compound & space group & theory & calculated energy gap [eV] \\
\hline
SiC2 & P43212 & r2SCANh & 2.9 \\
HgBe$_3$Te$_4$ & #5 & HSEsol & 2.4 \\
Th2InN & P4/nmm & r2SCAN meta-GGA & 0.0 \\
Mg$_2$Sc$_3$SbS$_8$ & #166 & HSE06 hybrid DFT & 1.6 \\